(101) surface of α-cristobalite SiO<sub>2</sub> with 4.9 Q³ silanols/nm², band of the symmetric O-H stretch of hydrogen-bonded OH2 bonded to La (one mode per cell) at the reacting site before the step La-O-H* + HfCl4 → La-O-HfCl3* + HCl (earlier: LaCp3 binds at O-H and loses Cp as CpH, then H2O replaces the grafted group's Cp with OH, releasing CpH (twice)), 1.6 nm² cell by r2SCAN+rVV10 (remark: not checked against measurements; other bonds also changed, which the equation doesn't show) → per-cell infrared absorption intensity for light polarized normal to the surface 62 km/mol